Computed values

trigonal Ag4CuIn (space group P3m1, trigonal), (11-20) facet, 4.4 Å thin film | HSE06 (remark: doubtful: it includes the strain energy of another functional's geometry) | surface energy: 0.8 J/m²
Pb4SnSSe4 (space group R3m), (11-20) surface, 6.4 Å film | rev-vdW-DF2 (remark: doubtful: it includes the strain energy of another functional's geometry) | surface energy: 0.6 J/m²
CoPdNi3 (space group R3m), (11-20) surface, 7.6 Å film | BEEF-vdW (remark: doubtful: it includes the strain energy of another functional's geometry) | surface energy: 1.8 J/m²
monoclinic Ag2MnCr2S6 (space group C2/m, monoclinic), (0 1 0) facet, 5.1 Å thin film | PET-OMat-S (machine-learned potential) | surface energy: 0.5 J/m²
Na2ThF6 (space group P321), (10-10) surface, 20.7 Å film | r2SCAN+SOC (remark: doubtful: it includes the strain energy of another functional's geometry) | surface energy: 0.3 J/m²
CaMg5Ag2 (space group Immm), (100) surface, 7.2 Å film | AM05 (remark: doubtful: it includes the strain energy of another functional's geometry) | surface energy: 0.9 J/m²
hexagonal TiCo6Sn6 (space group P6/mmm, hexagonal), (10-11) facet, 12.0 Å thin film | PBEsol | surface energy: 1.4 J/m²
orthorhombic Ti5Co6Ni (space group Immm, orthorhombic), (0 0 1) facet, 11.8 Å thin film | PBEsol | surface energy: 2.4 J/m²
monoclinic Fe2Pt2PdNi2 (space group C2/m, monoclinic), (1 0 0) facet, 8.1 Å thin film | MACE-MPA-0 (machine-learned potential) | surface energy: 2.2 J/m²
tetragonal Ag4Cu (space group P4/nmm, tetragonal), (1 0 1) facet, 11.3 Å thin film | r2SCAN+D3(BJ) | surface energy: 1.5 J/m²
monoclinic NiCu2Al2 (space group Cm, monoclinic), (0 1 0) facet, 3.5 Å thin film | vdW-DF3-opt2 (remark: doubtful: it includes the strain energy of another functional's geometry) | surface energy: 1.8 J/m²
Ru3Ir (space group P-6m2), (11-20) surface, 8.1 Å film | r²SCAN | surface energy: 3.6 J/m²
triclinic W2Mo13 (space group P-1, triclinic), (0 1 0) facet, 12.8 Å thin film | HSE06 (remark: doubtful: it includes the strain energy of another functional's geometry) | surface energy: 3.4 J/m²
orthorhombic Cu2AlTeSe2 (space group Cmc2_1, orthorhombic), (1 1 0) facet, 11.9 Å thin film | HSE06 (remark: doubtful: it includes the strain energy of another functional's geometry) | surface energy: 0.4 J/m²
tetragonal ordered Cs0.2Rb0.8Br (space group I4/mmm, tetragonal), (1 1 0) facet, 13.9 Å thin film | mBEEF (remark: doubtful: it includes the strain energy of another functional's geometry) | surface energy: 0.1 J/m²
orthorhombic La7Bi3N2 (space group Cmmm, orthorhombic), (1 0 0) facet, 7.7 Å thin film | PBEsol | surface energy: 0.8 J/m²